With optB88-vdW//rev-vdW-DF2, we obtain for Mo(acac)3* on Mo(110) with 14.3 Al* per nm² (1.75 nm² cell, acac: acetylacetonate) (remark: the same calculation in rev-vdW-DF2 missed its lab check on clean surfaces; it binds differently on the clean surface) an adsorption energy relative to that on the clean surface (positive = destabilized) of 5.62 eV.